First-principles data

At the DFT-r2SCAN level, Y2ScBi2Te(10-11) surface in P63/mmc shows a surface energy per unit area of 0.76 J/m2.
At the DFT-HSE06 level, Li13Mn4(PO4)3P4 in I-42m shows a net magnetic moment μ of 0.00 μB per atom.
According to r2SCAN+U+rVV10, FeSb3O6 in P21/c has a mean atomic volume of 14.9 Å^3/atom.
At the r2SCAN+rVV10 level, La2ZnNiS5 in Pnma shows a mean atomic volume of 20.9 Å^3/atom.
At the DFT-r2SCAN level, Mg2NbN3 in I4/m shows a net magnetic moment μ of 0.00 μB per atom.
According to r2SCAN+U, Mn13O16(PO4)2 in I212121 has a ΔHf of -2.11 eV atom⁻¹.
According to DFT-r2SCAN, TlAgF4 in R-3m has a bulk modulus B0 of 78 GPa.
According to r2SCAN+U+rVV10, rhombohedral BFO in R3c has a ΔHf of -1.55 eV atom⁻¹.
At the r2SCAN+rVV10 level, Nb2MoTe4 in P63/m shows a crystal density of 7.37 g/cm3, a formation energy with respect to competing phases of 29 meV atom⁻¹ and an E_coh per atom of 4.67 eV atom⁻¹.
According to DFT-r2SCAN, HfTi2N4 in P2/c has a crystal density of 6.79 g/cm3, a formation energy with respect to competing phases of 55 meV atom⁻¹ and an E_coh per atom of 6.69 eV atom⁻¹.
According to DFT-r2SCAN, MgNb2Si in Cmcm has a net magnetic moment μ of 0.00 μB per atom.
According to r2SCAN+rVV10, LiBaBi in P63/mmc has a bulk modulus B0 of 30 GPa.
At the DFT-r2SCAN level, Pd5Ag2Si3 in P1 shows a ΔHf of -0.48 eV atom⁻¹.
According to DFT-r2SCAN, lanthanum monofluoride (LaF) in F-43m has a calculated smallest direct band-gap energy Eg,dir of 0.50 eV.
At the DFT-r2SCAN level, WRu in Pmma (no spin) shows a ΔHf of 0.11 eV atom⁻¹.
According to DFT-HSE06, germanium monotelluride (GeTe) in R3m has a calculated smallest direct band-gap energy Eg,dir of 1.85 eV and a calculated SOC-corrected band gap of 0.73 eV. Experimentally, GeTe (amorphous) has an optical gap of 0.5 eV (300 K, photon energy where absorption coefficient is 100 cm-1, optical absorption).
According to DFT-r2SCAN, TaIr12In3B2 in Pn-3m has a bulk modulus B0 of 281 GPa.
According to DFT-HSE06, MgBeZrSiN4 in Pc has a calculated electronic band gap of 4.16 eV.
At the r2SCAN+U+rVV10 level, Co3ZrO5 in Pc shows a mean atomic volume of 11.6 Å^3/atom.
According to r2SCAN+rVV10, CuTiS2 in P-3 has a mean atomic volume of 16.6 Å^3/atom.
According to DFT-r2SCAN, Mo9Ge in P2/m has a ΔHf of -0.01 eV atom⁻¹.
At the DFT-r2SCAN level, SrNi2C2 in Pm shows a maximum atomic magnetic moment μ_max of 0.84 Bohr magnetons and a magnitude of the spin polarisation of the Fermi-level density of states of 66 %.
According to DFT-r2SCAN, Sr2AlSbO5 in Pc has a ΔHf of -2.75 eV atom⁻¹.
According to DFT-r2SCAN, Rh3F4 in P-1 has a net magnetic moment μ of 0.00 μB per atom.